DFT results

According to r²SCAN, the Σ49 (9-14)[11-2] symmetric tilt grain boundary in fcc Al has a minimum Al-Al distance of 2.50 Å.
At the r2SCAN+rVV10 level, a rearranged configuration of a-InGaZnO₄ with surface OH after HCl adsorption at 3.4 molecules/nm² (in-plane supercell area: 1.16 nm2) (remark: a rebuilt layer, which a real surface needn't reach; from a provisional projection; one patch of a glass that a learned potential made) shows a mean ICOHP of the intact back bonds to Ga, Zn before the modification (surface O bonded to 1 H of the added atoms) of -5.64 eV and a mean ICOHP of the intact back bonds to Ga, Zn after the modification (surface O bonded to 1 H of the added atoms) of -4.09 eV.
At the r2SCAN+rVV10 level, a shorted capacitor of polar (Pca21) Hf0.5Zr0.5O2 (111) between Ni(111) electrodes (6 cation planes thick, ordered alloy, fcc Ni strained to fit the film, abrupt single-domain model, polarization counted from cubic fluorite, planes counted from the interface that the polarization points away from) (remark: not checked against measurements) shows a layer-resolved out-of-plane cation–anion polar shift (cation layer 1) of 0.15 Å, a layer-resolved out-of-plane cation–anion polar shift (cation layer 2) of 0.17 Å, a layer-resolved out-of-plane cation–anion polar shift (cation layer 3) of 0.17 Å, a layer-resolved out-of-plane cation–anion polar shift (cation layer 4) of 0.17 Å, a layer-resolved out-of-plane cation–anion polar shift (cation layer 5) of 0.17 Å and a layer-resolved out-of-plane cation–anion polar shift (cation layer 6) of 0.20 Å.
At the HSE level, Y substituting for Pd in freestanding pentagonal-structured monolayer PdSe₂ (remark: such values missed their lab check) shows an E(+/0) - E_VBM of 0.95 eV, an E_CBM - E(+/0) of 1.26 eV, a defect level ε(+1/0) with respect to the vacuum level of -5.03 eV, an E(0/-) - E_VBM of 1.39 eV, an E_CBM - E(0/-) of 0.82 eV and a defect level ε(0/-1) with respect to the vacuum level of -4.58 eV.
According to r²SCAN, the Σ57 (445)[1-10] symmetric tilt grain boundary in fcc Rh (remark: this method missed its lab check) has a specific grain boundary energy of 1.134 J/m^2 and an excess volume per unit area of 0.19 Å.
According to PBE0-D3(BJ) on r2SCAN+rVV10 geometries, one He atom in amorphous Si₄₆N₃₂C₂₆H₂₈ (SiCN:H, [H] = 21 at.%) (at the minimum-energy site of one simulation cell, centre 2.59 Å from the closest atom of the guest-free glass, closest contact He···H = 2.59 Å) (remark: not checked against measurements; the glass is a bond-switching model) has a solution energy (relative to the free gas, negative if bound) of -0.05 eV.
At the DD-r2SCAN level, the (Hᵢ + Fᵢ) complex in baddeleyite (ZrO₂) (lowest formation energy configuration for each q) (remark: not checked against measurements) shows a relaxation volume in charge state 0 of 4.8 Å³, a rate of change of formation energy with (001) in-plane biaxial tensile strain at charge 0 of 30 meV/% and a strain derivative of the defect formation energy under uniaxial tension along [100], charge state 0 of 19 meV/%.
At the transition-state theory on HSE06-D3(BJ)//r2SCAN+rVV10 with a ωB97M-V cluster correction level, the etch step (*O)2Si(CH3)2 + HF(g) → (*O)SiF(CH3)2 + *OH (HF breaking the Si-O back bond) on amorphous SiO₂ functionalized with Si-CH₃ at 4.1 groups per nm² (cleavage of the 1.65 Å bond of the Si initially coordinated by O at 1.64 and 1.65 Å and C at 1.84 and 1.85 Å, cell area 1.45 nm²) (remark: r2SCAN+rVV10 missed its lab check on barriers; may include the release of crowding strain; one patch of a glass that a learned potential made; one site of one small amorphous model) shows a log10 of the forward rate per vacant site (s⁻¹) from the gas at a reactant partial pressure of 1 Torr and 25 °C of -15.0, a log10 of the forward rate per vacant site (s⁻¹) from the gas at a reactant partial pressure of 1 Torr and 250 °C of -7.5, a log10 of the forward rate per vacant site (s⁻¹) from the gas at a reactant partial pressure of 1 Torr and 600 °C of -3.5, a common logarithm of the rate coefficient in s⁻¹ for crossing the barrier from the adsorbed state at 25 °C of -11.6, a common logarithm of the rate coefficient in s⁻¹ for crossing the barrier from the adsorbed state at 250 °C of -1.7 and a common logarithm of the rate coefficient in s⁻¹ for crossing the barrier from the adsorbed state at 600 °C of 3.6.
At the HISS + transition-state theory with r2SCAN prefactors level, amorphous indium gallium zinc oxide (In:Ga:Zn = 1:3:6 in atomic ratio) with interstitial hydrogen (sample #8, 154 atoms) (remark: a learned potential made the glass; the activation energy is too high, to judge by measurements) shows a defect diffusivity at 100 °C in charge state +1, as log10(D in cm²/s) of -18.3, a defect diffusivity at 200 °C in charge state +1, as log10(D in cm²/s) of -14.6, a defect diffusivity at 300 °C in charge state +1, as log10(D in cm²/s) of -12.2 and a defect diffusivity at 400 °C in charge state +1, as log10(D in cm²/s) of -10.6.
According to r²SCAN, an O atom (bonded to 3 In and 1 Zn; 3.79 Å from the defect) at interstitial H (charge +1; as a hydroxyl; nearest metals Zn at 2.2 Å, Zn at 2.3 Å, Zn at 2.4 Å, In at 2.8 Å and In at 2.9 Å) in amorphous In-Ga-Zn oxide (In:Ga:Zn = 5:1:6) (remark: not checked against measurements; a learned potential made the glass; without the cell's charged background, about 0.2 eV higher per unit of positive charge; with the core hole its sign may differ) has an O 1s binding energy shift in the initial-state approximation, relative to the O mean in the pristine film of 0.15 eV and an initial-state O 1s core-level shift (CLS) from the same atom's binding energy in the pristine structure of 0.00 eV.
At the harmonic transition-state theory on optB88-vdW//rev-vdW-DF2 level, SiH₃CH₃* → SiH₂CH₃* + H* on the Si-terminated tetragonal MoSi₂(112) surface (remark: the same calculation in rev-vdW-DF2 missed its lab check on barriers) shows a decadic logarithm of the forward rate coefficient in s⁻¹ at 200 °C of 7.5, a decadic logarithm of the forward rate coefficient in s⁻¹ at 300 °C of 8.2, a decadic logarithm of the forward rate coefficient in s⁻¹ at 400 °C of 8.7, a log10 of the reverse rate constant in s⁻¹ at 300 °C, per site at unit coverages of -0.1 and a log10 of the reaction probability per gas-surface collision at 300 °C of -3.4.
According to r2SCAN+rVV10, FE BaTiO₃ (tetragonal, P4mm, (001) orientation) contacted on both sides by TiC(001) electrodes shorted together (16 cation planes thick, ending in TiO2 below and BaO above, rock-salt TiC strained to fit the film, abrupt single-domain model, polarized toward the top interface) (remark: not checked against measurements; the electrode is strained by up to 8.2%) has an out-of-plane zero-field polarization of the structure at the film center of 29.9 μC cm⁻², an electric displacement field at the center of the film of 29.3 μC cm⁻² and a mid-film ε_⊥ (vs. bulk clamped to the film's in-plane lattice) of -0.4 %.
According to ωB97M-V//PBE0-D3(BJ), the gas-phase reaction AlMe2(NMe2) → AlHMe2 + MeN=CH2 (remark: not checked against measurements; the saddle lies below the separated products) has a single-step enthalpy barrier at 298 K of 163.6 kJ mol⁻¹, a one-step free-energy barrier, ΔG‡, at T = 298 K and p = 1 bar of 165 kJ mol⁻¹, a one-step free-energy barrier, ΔG‡, at T = 500 K and p = 1 bar of 164 kJ mol⁻¹ and a one-step free-energy barrier, ΔG‡, at T = 700 K and p = 1 bar of 164 kJ mol⁻¹.
At the r2SCAN-D4//ωB97X-D3(BJ) level, the gas-phase EI fragmentation pathway NiOCl + e⁻ → NiCl + O⁺ + 2e⁻ (remark: not checked against measurements) shows a thermodynamic threshold energy at 0 K of 17.95 eV.
At the CCSD(T)//ωB97X-D3(BJ) level, electron-impact ion-pair formation from gas-phase BH(CO) producing BH⁻ and CO⁺ (remark: not checked against measurements) shows a thermodynamic threshold energy at 0 K of 15.49 eV.
According to HSE06 on r2SCAN geometries, an In atom (neighbours O at 2.08, 2.14, 2.15, 2.15 and 2.27 Å; nearest metal Zn at 3.05 Å; 4.98 Å from the defect) at an O vacancy (charge +1; the missing O was bonded to 1 In and 2 Zn; nearest metals Zn at 1.9 Å, In at 2.0 Å, Zn at 2.9 Å, Zn at 3.3 Å and Zn at 3.4 Å) in indium zinc oxide (amorphous, 1 In per 2 Zn) (remark: not checked against measurements; a learned potential made the glass; it may ionize in a larger cell; this method's Ga and In couplings were 30 to 70% too small in two measured radicals; the isotropic part lacks core polarization; this form is never the stable one in HSE06) has an a_iso(¹¹⁵In) of 55.5 MHz, a smallest-magnitude principal value of the ¹¹⁵In hyperfine tensor of 54.1 MHz, a principal hyperfine parameter A_ii of ¹¹⁵In (second largest in magnitude) of 54.3 MHz and a principal ¹¹⁵In hyperfine coupling constant of greatest magnitude of 58.3 MHz.